Computed values

* β-Si3N4(0001) surface with 6.0 NH2/nm² and 6.0 NH/nm², reaction N-H* + SiMe2(OMe)2 → N-SiMe2(OMe)* + MeOH (first ligand exchange), 1.50 nm² surface cell: HSE06-D3(BJ)//r2SCAN+rVV10 with a ωB97M-V cluster correction (remark: r2SCAN+rVV10 missed its lab check on barriers; a higher saddle may lie on the way) E_act (adsorbed reactants → TS) 1.27 eV, ETS relative to the separated reactants 0.68 eV, reverse barrier from the adsorbed products 1.09 eV, overall barrier for reaction and desorption, taken as the largest uphill energy difference from any earlier to any later state 1.27 eV
* (101) face of α-cristobalite (SiO2) bearing 4.9 single silanols (≡Si–OH) per square nanometre, reaction O-H* + O-AlMe(OiPr)* → (O)2Al(OiPr)* + CH4 (later ligand exchange; following O-H* + AlMe2(OiPr) → O-AlMe(OiPr)* + CH4; the grafted Al is bonded to one O and one OH of the surface), 1.63 nm² surface cell: r2SCAN+rVV10 (remark: this method missed its lab check on barriers) activation energy 0.80 eV, reverse barrier from the adsorbed products 1.49 eV